Computed values

When TiHfCN [P4/mmm] (+1.6% uniaxial strain along [001]) is calculated with PET-OMAD-S (machine-learned potential), the energy relative to the unstrained cell is 4.658 meV/atom and the uniaxial stress, positive in tension is 8.284 GPa.

When monoclinic In₅GaP₆ (indium gallium phosphide) [Pm] (uniaxially strained by -1.5% along [010]) is calculated with PET-OMat-S+D3(BJ) (machine-learned potential), the energy relative to the unstrained cell is 1.548 meV/atom and the uniaxial stress, positive in tension is -1.337 GPa.

When tetragonal RhNiAl₂ intermetallic [P4/mmm] (uniaxially strained by -1.2% along [001]) is calculated with MACE-MPA-0 (machine-learned potential), the energy relative to the unstrained cell is 1.010 meV/atom and the uniaxial stress, positive in tension is -2.136 GPa.

We ran SevenNet-l3i5 (machine-learned potential) on CaMnSe3 [I4/m] (-0.75% biaxial strain in the (110) plane) (remark: not the ground state; doubtful: it relaxed to a cell whose proportions differ from the given one's by over 8%) and found that its energy relative to the unstrained cell is 0.816 meV/atom and its mean in-plane stress, positive in tension is -0.777 GPa.

When rhombohedral MgI₂ (magnesium iodide) [R3̄m] (under biaxial strain of +3% in the (0001) plane) is calculated with PBE+D3(BJ), the energy relative to the unstrained cell is 10.06 meV/atom and the mean in-plane stress, positive in tension is 1.560 GPa.

We ran r2SCAN on monoclinic ordered NbAs₀.₅P₀.₅ [Cc] (under biaxial strain of +1.6% in the (001) plane) and found that its energy relative to the unstrained cell is 8.475 meV/atom and its mean in-plane stress, positive in tension is 5.203 GPa.

When β-GaS [P6₃/mmc] (under biaxial strain of +0.8% in the (0001) plane) is calculated with PBE+D3(BJ), the energy relative to the unstrained cell is 0.979 meV/atom and the mean in-plane stress, positive in tension is 1.046 GPa.

We ran SevenNet-l3i5 (machine-learned potential) on Mg2GeSiN4 [Pc] (+1.5% uniaxial strain along [001]) and found that its energy relative to the unstrained cell is 1.720 meV/atom and its uniaxial stress, positive in tension is 3.220 GPa.